Computed values

bare Rh(111), F atom (bonded to W; one of 3 alike) of intact adsorbed WF6, coverage 1.01 per nm² / PBEsol ΔSCF on r2SCAN+rVV10 geometries (remark: its lab check passed, but had no case like this) / EB(F 1s) (EF = 0, calibrated to one experimental line) 683.69 eV
H-adsorbed TiN(100) (θ = 2.8 H/nm², initially adsorbate-free surface), reaction 1/2 H2(g) → H(surface), 0.71 nm² supercell / r2SCAN+rVV10 (remark: not checked against measurements) / average reaction energy from zero to this coverage 0.16 eV / mean energy change of the reaction on going from 1.4 nm⁻² to this coverage 0.21 eV
amorphous InGaZnO4 generated with a cooling rate of 270 K/ps, Ga atom (with a share of the trapped electrons; neighbours O at 1.87, 1.89 and 1.96 Å; nearest metal In at 2.71 Å; 1.67 Å from the defect) at an O vacancy (charge 0; the missing O was bonded to 1 In and 2 Ga; nearest metals Ga at 1.7 Å, In at 2.0 Å, Ga at 2.1 Å, Ga at 3.0 Å and Zn at 3.3 Å) / DFT-r2SCAN (remark: not checked against measurements; a learned potential made the glass; with the core hole its sign may differ) / Ga 1s XPS binding energy shift (initial-state approximation) referenced to the mean of all Ga sites in the defect-free film 0.07 eV / initial-state gallium 1s core-electron binding energy minus that of the same atom without the defect -0.07 eV
amorphous In-Ga-Zn-O (In:Ga:Zn = 3:1:2), Zn atom (bonded to 4 O at 1.93 to 2.14 Å), quenched sample no. 6, free of defects / DFT-r2SCAN (remark: such values missed their lab check; a learned potential made the glass) / C_Q (e²qQ/h) of ⁶⁷Zn 30.2 MHz / asymmetry parameter of the nuclear quadrupole interaction 0.59
Ag4Lu (I4/m, no. 87), after r2SCAN structural relaxation / DFT-HSE06 / (ρ₀λ)_a, constant mean free path 16.5 ×10⁻¹⁶ Ω m² / ρ₀λ product along c (constant mean free path approximation) 14.1 ×10⁻¹⁶ Ω m² / ρ0λ from the directionally averaged conductivity in the constant-mean-free-path approximation 15.6 ×10⁻¹⁶ Ω m²
pristine monoclinic HfO2(-111), reaction Hf(hfac)* + Hhfac(g) → Hf(hfac)2* + H* (on O) at a top Hf atom (originally bonded to 6 O), 1.31 nm² supercell / RPBE//r2SCAN+rVV10 (remark: not checked against measurements; a state may be metastable) / reaction energy of the ligand's uptake -0.17 eV
α-cristobalite SiO2(101) with 4.9 single silanols per nm², reaction O-Hf(MeCp)2(OMe)* + H2S → O-Hf(MeCp)2(SH)* + MeOH (co-reactant's ligand exchange; following O-H* + Hf(MeCp)2Me(OMe) → O-Hf(MeCp)2(OMe)* + CH4; the grafted Hf is bonded to one O of the surface), 1.63 nm² cell / rev-vdW-DF2//r2SCAN+rVV10 (remark: not checked against measurements) / E_ads before reaction (negative = bound) -0.43 eV / reaction energy ΔE, separated reactants → separated products 0.20 eV / ΔE_rxn from the separated reactants to the separated products, at the most favourable site found 0.14 eV / energy change from separated reactants to products still adsorbed on the surface -0.37 eV / desorption energy E_des (gaseous product) 0.57 eV
amorphous SiO2 network averaging 1/6 OH group per Si atom (model stoichiometry Si36O75H6), reaction Si-OH + H2O → Si-OH + H2O of one molecule with one Si-OH bond, attack on the Si of one SiO4 unit, at a 1.62 Å bond selected for a low-lying product, leaving O attached to 1 H and 1 Si at an angle of 116° / r2SCAN+rVV10 (remark: barely checked against measurements; the glass is a bond-switching model; probably about 0.2 eV too low, to judge by coupled cluster on molecules; leaves out any barrier to the bond's final parting) / transition state energy ETS (referenced to the free gas and pristine glass) 0.83 eV / Ea (from the molecule's lowest state next to the bond) 0.92 eV
dissociation of gaseous NH2Br⁺ into NH2 and Br⁺ / ωB97M-V//ωB97X-D3(BJ) (remark: not checked against measurements) / ΔE_diss(0 K) 4.49 eV
gaseous Zr(SH), name: (sulfanyl)zirconium / binary-encounter-Bethe (BEB) theory on Hartree-Fock orbitals with an ωB97M-V threshold (remark: not checked against measurements; Hartree-Fock's electronic state may differ from DFT's; a ground state's spin is unsure) / maximum total EI cross section 10.8 Å² / electron energy at the ionization cross section maximum 52 eV
the aqueous cleavage of the Si-H bond of Si(SiH3)2(OH)-H (a cluster model of silicon) by OH⁻, 3 further explicit waters, etchant at 1 mol/L, associative path / ωB97M-V/C-PCM//B3LYP-D4 (remark: this method missed its lab check) / ΔGRC relative to isolated reactants (T = 25 °C) -16.9 kJ/mol / ΔG‡(TS1) vs. separated reactants (Si–O formation, 25 °C) 32.0 kJ/mol / ΔG(INT) vs. separated reactants (adduct, 25 °C) 6.8 kJ/mol / Gibbs free energy of TS2 (Si–H cleavage and 2 H transfers) relative to the separated reactants at 25 °C 31.4 kJ/mol / ΔG of the product complex vs. separated reactants (25 °C) -90.1 kJ/mol
polar orthorhombic (Pca21) ZrO2 with Ti on 6.25% of the cation sites, single-domain (111) epitaxial film at +1% in-plane biaxial strain, single Zr30Ti2O64 SQS, 1 ∥ long axis, 3 ∥ polarization defined relative to the fluorite phase / DFT-r2SCAN (remark: not checked against measurements) / piezoelectric coefficient e33 -1.78 C/m² / piezoelectric coefficient e31 -3.18 C/m² / piezoelectric coefficient e32 -2.35 C/m² / piezoelectric coefficient e15 -0.55 C/m² / piezoelectric coefficient e24 0.72 C/m²